Calculated properties

Compound, Symmetry, System, Method, Mean screening shift of the Te 3d5/2 core level [eV]
copper hafnium telluride (Cu3HfTe4), P2_1/m, element: Te, DFT (r2SCAN), 0.49